DFT results

According to r2SCAN, a Zn atom (bonded to 5 O; to 4 O without the defect; 3.95 Å from the defect) at interstitial H (charge -1; as H on metal; nearest metals Zn at 1.6 Å, Zn at 1.8 Å, Zn at 2.7 Å, Zn at 3.0 Å and Ga at 3.1 Å) in amorphous In-Ga-Zn-O (In:Ga:Zn = 1:1:4) (remark: not checked against measurements; a learned potential made the glass; usually not the lowest form at this charge; without the cell's charged background, about 0.2 eV higher per unit of positive charge; with the core hole its sign may differ) has an initial-state ΔBE(Zn 1s) vs. the Zn mean in the defect-free film of -0.41 eV and a Zn 1s binding energy shift in the initial-state approximation, relative to the same atom without the defect of -0.42 eV. At the r2SCAN level, a Zn atom (neighbours O at 1.85, 1.88 and 1.89 Å; nearest metal Zn at 2.88 Å; 2.35 Å from the defect) at an O vacancy (charge +2; the missing O was bonded to 1 In and 2 Zn; nearest metals In at 2.1 Å, Zn at 2.3 Å, Zn at 2.4 Å, Zn at 3.1 Å and Zn at 3.1 Å) in amorphous ternary oxide containing indium and zinc in a mole ratio of 1 to 5 (remark: not checked against measurements; a learned potential made the glass; without the cell's charged background, about 0.2 eV higher per unit of positive charge; with the core hole its sign may differ) shows an initial-state ΔBE(Zn 1s) vs. the Zn mean in the defect-free film of 0.67 eV and a Zn 1s binding energy shift in the initial-state approximation, relative to the same atom without the defect of 1.08 eV.